DFT results

compound	space group	case	theory	electron mobility averaged over all directions at 300 K [cm² V⁻¹ s⁻¹]	average electron mobility in the strained plane at 300 K [cm² V⁻¹ s⁻¹]	out-of-plane electron mobility at 300 K under in-plane strain [cm² V⁻¹ s⁻¹]	direction-averaged hole drift mobility at 300 K [cm² V⁻¹ s⁻¹]	mean in-plane hole mobility at 300 K (plane of strain) [cm² V⁻¹ s⁻¹]	μ<sub>h</sub>,⊥ (⊥ to strained plane, T = 300 K) [cm² V⁻¹ s⁻¹]
AlBN<sub>2</sub>	R3m	under biaxial strain of -1.6% in the (0001) plane	PBEsol on HSE06 bands + SOC	307.5	244.6	433.4	39.86	54.61	10.37